Calculated properties

Pd7AgSb2 in I4/mmm / r²SCAN / average QTAIM charge of Pd: -0.21 e / average QTAIM charge of Ag: 0.14 e / average QTAIM charge of Sb: 0.65 e
Cu4Y2LaGe4 in Immm, #71 / r²SCAN / average QTAIM charge of La: 1.45 e / average QTAIM charge of Y: 1.68 e / average QTAIM charge of Cu: -0.23 e / average QTAIM charge of Ge: -0.97 e